First-principles data

| compound | symmetry | functional | remark | enthalpy of mixing ΔH_mix from the R3m end members Al2AsSb and Al2PSb [meV per atom] |
|---|---|---|---|---|
| ordered AlAs0.375P0.125Sb0.5 | R3m | HSE06 | doubtful: it includes the strain energy of another functional's geometry | 1.058 |